Simulation summary

hexagonal Mo3InSe3 [P63/m, no. 176], (0001) facet, 8.9 Å film
functional: DFT-LDA
surface energy: 1.2 J m⁻²

rhombohedral PdNi [R-3m, no. 166], (11-20) facet, 8.0 Å film
functional: GGA-PBEsol
surface energy: 2.1 J m⁻²

trigonal Hg2SSe [P3m1, no. 156], (11-20) facet, 6.4 Å film
functional: SevenNet-l3i5 (machine-learned potential)
surface energy: 0.1 J m⁻²

trigonal CdZnNF [P3m1, no. 156], (11-20) facet, 6.8 Å film
functional: GGA-PBEsol
surface energy: 0.7 J m⁻²

LiC6 [P6/mmm], (10-10) surface, 3.7 Å film
functional: SevenNet-0 (machine-learned potential)
surface energy: 3.6 J m⁻²

PbCl2-type ThS2 [Pnma], (001) surface, 12.8 Å film
functional: rSCAN
remark: doubtful: it includes the strain energy of another functional's geometry
surface energy: 0.7 J m⁻²

orthorhombic TiCoSi [Pnma, no. 62], (001) facet, 10.2 Å film
functional: SevenNet-l3i5 (machine-learned potential)
surface energy: 2.3 J m⁻²

orthorhombic ZnGeN2 [Pna21], (010) surface, 16.2 Å film
functional: PET-MAD-S 1.6+D3(BJ) (machine-learned potential)
surface energy: 2.1 J m⁻²

monoclinic Ti2GeSi3 [P2/c, no. 13], (001) facet, 8.6 Å film
functional: PET-OMat-S (machine-learned potential)
surface energy: 1.6 J m⁻²

Ba2ZnMoO6 [Fm-3m], (110) surface, 11.6 Å film
functional: SevenNet-0 (machine-learned potential)
surface energy: 0.7 J m⁻²

NiSi [Pmmn], (010) surface, 9.9 Å film
functional: WC
remark: doubtful: it includes the strain energy of another functional's geometry
surface energy: 1.9 J m⁻²

PdPt5Ge3 [Amm2], (010) surface, 17.3 Å film
functional: GGA-PBE
remark: doubtful: it includes the strain energy of another functional's geometry
surface energy: 1.3 J m⁻²